Simulation summary

Formula  Space group  Method  Result
TaTi2Mo9  Immm  GGA-PBEsol  bulk elastic modulus 244 GPa
TiCuAl  Imma  GGA-PBEsol  E_form -0.3 eV/atom